Computed values

## AlLaO8Ta2 in Cm, neutral oxygen-site vacancy (site 4 of 8), 48-site supercell, all Δμ = 0 relative to the elemental phases
MACE-MPA-0+D3(BJ) (machine-learned potential) results
formation energy E_f: 5.56 eV